Calculated properties

Compound, Space group, Case, Functional, Remark, Result
2H-molybdenum diselenide, P6₃/mmc, Ru_{Mo}, r2SCAN+rVV10 with HSE06 band edges, less sure for a partly filled d or f shell; a charge may not be stable, (+2/+1) defect level above the top of the valence band 0.16 eV; (+2/+1) defect level below the bottom of the conduction band 1.23 eV
B-tantalum pentoxide, -, C_{Ta}, G0W0@r2SCAN + r2SCAN relaxation energies, the host's gap is unsure; the carriers probably lie mostly on the host's atoms; not converged with the cell's size; not checked against measurements, (+3/+2) defect level above the top of the valence band 1.46 eV
4H-silicon carbide, P6₃mc, "Cᵢ-Hᵢ associate, most stable geometry for each charge state", DFT-HSE06, not checked against measurements, (+1/0) defect level above the top of the valence band 1.30 eV; linear pressure coefficient of ε(+1/0) − E_VBM 7 meV/GPa; pressure derivative of the (+1/0) level depth below the conduction-band minimum -4 meV/GPa
O_Cl defect in a free-standing BiOCl monolayer, -, -, r2SCAN+rVV10, such values missed their lab check, (0/−1) defect level above the top of the valence band 0.76 eV; (0/−1) defect level below the bottom of the conduction band 2.44 eV; vacuum-referenced (0/-1) charge transition level -6.95 eV
monoclinic hafnium oxide, P2₁/c, "Cuᵢ, N↑ − N↓ equivalent to 0 μB at q = +3 and 1 μB at q = +2", DD-r2SCAN, -, (+3/+2) defect level above the top of the valence band 0.89 eV; (+3/+2) defect level below the bottom of the conduction band 5.69 eV
tungsten vacancy in free-standing single-layer WSi₂N₄, -, -, r2SCAN+rVV10, such values missed their lab check, (0/−1) defect level above the top of the valence band 0.99 eV; (0/−1) defect level below the bottom of the conduction band 1.25 eV; vacuum-referenced (0/-1) charge transition level -4.23 eV; (−1/−2) defect level above the top of the valence band 1.91 eV; (−1/−2) defect level below the bottom of the conduction band 0.34 eV; vacuum-referenced (-1/-2) charge transition level -3.31 eV
Pb_W in free-standing monolayer 2H-WS₂, -, -, r2SCAN+rVV10+SOC, such values missed their lab check, (−1/−2) defect level above the top of the valence band 1.79 eV; (−1/−2) defect level below the bottom of the conduction band -0.08 eV; vacuum-referenced (-1/-2) charge transition level -3.93 eV
β-silicon nitride, P6₃/m, "C_{Si}-Hᵢ associate, net spin moment: 1 μB for charge -2, 0 μB for charge -3, metastable defect configuration for charge -2", DD-r2SCAN, one charge is never the lowest (negative U), (−2/−3) defect level above the top of the valence band 4.56 eV; (−2/−3) defect level below the bottom of the conduction band 2.39 eV
intralayer Sn interstitial in free-standing monolayer 1T-SnSe₂, -, -, r2SCAN+rVV10+SOC, depends on the cell's size; the same atoms are lower as another defect; such values missed their lab check, (+1/0) defect level above the top of the valence band 0.67 eV; (+1/0) defect level below the bottom of the conduction band 0.40 eV; vacuum-referenced (+1/0) charge transition level -5.62 eV
K adatom on free-standing monolayer black phosphorus, -, -, rev-vdW-DF2, depends on the cell's size; a carrier spreads over the cell; such values missed their lab check, (+1/0) defect level above the top of the valence band 0.35 eV; (+1/0) defect level below the bottom of the conduction band 0.43 eV; vacuum-referenced (+1/0) charge transition level -4.80 eV
free-standing 2H-MoS₂ monolayer with an adsorbed Y atom, -, -, DFT-HSE06, the same atoms are lower as another defect; such values missed their lab check, (+1/0) defect level above the top of the valence band 1.49 eV; (+1/0) defect level below the bottom of the conduction band 0.74 eV; vacuum-referenced (+1/0) charge transition level -4.89 eV; (0/−1) defect level above the top of the valence band 2.36 eV; (0/−1) defect level below the bottom of the conduction band -0.14 eV; vacuum-referenced (0/-1) charge transition level -4.01 eV
BN, F-43m, Ti on B's site, G0W0@r2SCAN + r2SCAN relaxation energies, less sure for a partly filled d or f shell; the host's gap may be too narrow; not converged with the cell's size; not checked against measurements, (+1/0) defect level above the top of the valence band 3.82 eV
wurtzite ZnO, P63mc, "Cu on Zn's site next to interstitial Li, in its lowest form at each charge", DD-r2SCAN, not checked against measurements, (+1/0) defect level above the top of the valence band 2.30 eV; linear pressure coefficient of ε(+1/0) − E_VBM 17 meV/GPa; pressure derivative of the (+1/0) level depth below the conduction-band minimum -2 meV/GPa
Se on Sn's site in free-standing monolayer SnSe (puckered), -, -, r2SCAN+rVV10, the same atoms are lower as another defect; one charge is never the lowest in HSE06 (negative U); such values missed their lab check, (+1/0) defect level above the top of the valence band -0.09 eV; (+1/0) defect level below the bottom of the conduction band 1.48 eV; vacuum-referenced (+1/0) charge transition level -4.74 eV
alpha-quartz silica, P3₂21, "V_{O}-V_{Si} associate, net spin moment: 0 μB for charge +2, 1 μB for charge +1, metastable defect configuration for charge +2", DFT-HSE06, a lower electronic state was found; it has rearranged away from the named sites; one charge is never the lowest (negative U); an unsure charge correction, (+2/+1) defect level above the top of the valence band 1.12 eV; (+2/+1) defect level below the bottom of the conduction band 6.70 eV
N on O's site in free-standing monolayer SnO, -, -, dielectric-dependent range-separated hybrid r2SCAN, the defect holds the carrier little better than the perfect sheet does; an unsure charge correction; such values missed their lab check, (−1/−2) defect level above the top of the valence band 5.43 eV; (−1/−2) defect level below the bottom of the conduction band 0.19 eV; vacuum-referenced (-1/-2) charge transition level -1.63 eV